According to transition-state theory on rev-vdW-DF2//r2SCAN+rVV10, tetraisopropoxohafnium adsorbed on TiN(111) + 1 ML O (next-layer N sites) + 1/3 ML H (on O) (1.62 nm² cell) (remark: not checked against measurements) has an Arrhenius Ea for molecular desorption at 250 °C of 2.57 eV, a 150 °C rate constant for desorption as the intact molecule, as log10(k/s⁻¹) of -8.1, a 250 °C rate constant for desorption as the intact molecule, as log10(k/s⁻¹) of -2.3, a 350 °C rate constant for desorption as the intact molecule, as log10(k/s⁻¹) of 1.7 and a 450 °C rate constant for desorption as the intact molecule, as log10(k/s⁻¹) of 4.5.
At the r2SCAN+rVV10 level, the reaction O-H* + Hf(OtBu)4 → O-Hf(OtBu)3* + tBuOH (Hf(OtBu)4 = tetrakis(tert-butoxo)hafnium) at a full inhibitor layer of (dimethylamino)trimethylsilane (bound by SiMe3(NMe2) + H* → SiC3H9* + C2H7N; 2.5 per nm²) on amorphous HfO2 with 6.7 OH per nm² (1.19 nm² cell) (remark: not checked against measurements; a surface atom is drawn up, over an unknown barrier; an unconfirmed saddle; crowded by its periodic images; one patch of a glass that a learned potential made; the top may be a constrained point on the way into the layer) shows a transition-state energy relative to the adsorbed state of 1.49 eV.
At the rev-vdW-DF2//r2SCAN+rVV10 level, the reaction AlCl3 → AlCl3* (between the inhibitors) at a full inhibitor layer of butanethiol (bound by BuSH → C4H9S* + ½ H2; 6.1 per nm²), less one molecule per cell, on clean W(110) surface (1.48 nm² cell) (remark: not checked against measurements; the inhibitors move aside, over an unknown barrier; the reference layer relaxed to a lower form; the top may be a constrained point on the way into the layer) shows a TS energy relative to separated reactants of 0.48 eV and a transition-state energy relative to the adsorbed state of 0.89 eV.
At the transition-state theory on rev-vdW-DF2//r2SCAN+rVV10 level, H2 adsorbed on β-Si3N4(0001) with 6.0 OH and 6.0 NH per nm², carrying the product of O-H* + Mo(PhEt)2 → O-Mo(PhEt)(PhEt·H)* (1.50 nm² cell) (remark: not checked against measurements; the reference surface relaxed to a lower form; the slab has a lower form) shows a 150 °C rate constant for desorption as the intact molecule, as log10(k/s⁻¹) of 12.9, a 250 °C rate constant for desorption as the intact molecule, as log10(k/s⁻¹) of 12.9, a 350 °C rate constant for desorption as the intact molecule, as log10(k/s⁻¹) of 12.9 and a 450 °C rate constant for desorption as the intact molecule, as log10(k/s⁻¹) of 12.8.
According to r2SCAN+rVV10, tris(tert-butoxy)(hydroxy)silane adsorbed on a full inhibitor layer of (dimethylamino)trimethylsilane (bound by SiMe3(NMe2) + H* → SiC3H9* + C2H7N; 2.8 per nm²), less one molecule per cell, on a-SiO2 (4.1 OH/nm²) (1.45 nm² cell) (remark: one patch of a glass that a learned potential made; the slab has a lower form) has a shortest distance from the molecule's H to the surface's O of 1.84 angstrom, a height of the precursor Si atom above the topmost heavy atom of the undisturbed layer of 1.2 angstrom and a Q_Bader(adsorbate) of -0.01 e.
According to transition-state theory on optB88-vdW//r2SCAN+rVV10, the reaction [C2H3O2]* + Ru(acac)2(CO)2 → [C2H3O2]Ru(acac)2(CO)* + CO (Ru(acac)2(CO)2 = bis(acetylacetonato)dicarbonylruthenium) at a full inhibitor layer of acetic acid (bound by AcOH → C2H3O2* + ½ H2; 7.6 per nm²) on clean Ru(0001) surface (1.57 nm² cell, gas at 10 Pa) (remark: not checked against measurements; with estimated vibrations) has an Arrhenius-form activation energy for release of the gaseous product from the surface at 250 °C of 0.43 eV and a log10 of the first-order rate constant for desorption of the gaseous product in s⁻¹ at 250 °C of 11.3.
At the HSE06-D3(BJ)//r2SCAN+rVV10 level, the reaction O-H* + Ru(tmm)(CO)3 → O-Ru(CO)3(tmm·H)* (Ru(tmm)(CO)3 = tricarbonyl(trimethylenemethane)ruthenium) at a full inhibitor layer of 3-hexyne (bound by hexyne + H* → C6H11*; 2.7 per nm²), less one molecule per cell, on amorphous WO3 with 4.1 OH per nm² (a model of tungsten's native oxide) (1.46 nm² cell) (remark: not checked against measurements; one patch of a glass that a learned potential made) shows a TS energy relative to separated reactants of 0.53 eV, a transition-state energy relative to the adsorbed state of 1.27 eV, a transition-state destabilization by the inhibitor (positive if raised), inhibited minus uninhibited surface at their respective best sites of 0.35 eV and an energy of the adsorbed products relative to the separated reactants of -0.13 eV.
At the optB88-vdW//r2SCAN+rVV10 level, the reaction Ru(chd)(CO)3 → Ru(chd)(CO)2* + CO* (Ru(chd)(CO)3 = tricarbonyl(1,3-cyclohexadiene)ruthenium) at a full inhibitor layer of acetylacetone (enol) (bound by Hacac → C5H7O2* + ½ H2; 2.7 per nm²) on clean Cu(111) surface (1.48 nm² cell) (remark: not checked against measurements; the inhibitors move aside, over an unknown barrier) shows an energy of the adsorbed products relative to the separated reactants of -0.82 eV.